First-principles data

We ran r2SCAN on the Pt interstitial in Ta4N3 (space group I4/mmm, #139) (vacancy-ordered B1 superstructure) and found that its net Bader charge of platinum is -1.48 e, its magnetic moment on the Pt atom is 0 Bohr magnetons, its Ω_rel is 18.2 Å^3, its shortest Pt-Ta interatomic distance is 2.40 Å and its shortest Pt-N interatomic distance is 3.08 Å. When a surface Pt atom (bonded to 9 Pt, and to O of the adsorbate; 1.1 Å below the adsorbate-free surface's top heavy atom) beside reacted acetic acid (split into C2H3O (on O and Pt) and OH (on Pt)) on (2×2)-O_fcc/Pt(111) at θ_O = 0.25 (areal coverage of 0.94 per square nanometer) is calculated with r2SCAN on r2SCAN+rVV10 geometries (remark: other products may be lower), the initial-state Bader charge of Pt (no core hole) is 0.30 e and the net Bader charge of the core-ionized platinum atom, core-hole charge included is 0.28 e. We ran r2SCAN on Pt on Nb's site in Nb4N3 (space group I4/mmm) (the lowest of the inequivalent sites) and found that its net Bader charge of platinum is -0.74 e, its magnetic moment on the Pt atom is 0 Bohr magnetons, its Ω_rel is 4.4 Å^3, its shortest Pt-N interatomic distance is 2.53 Å and its shortest Pt-Nb interatomic distance is 2.60 Å. We ran r2SCAN on Pt on Ni's site in NiSi2 (space group Fm-3m) and found that its net Bader charge of platinum is -2.28 e, its magnetic moment on the Pt atom is 0 Bohr magnetons, its Ω_rel is 9.8 Å^3 and its shortest Pt-Si interatomic distance is 2.45 Å.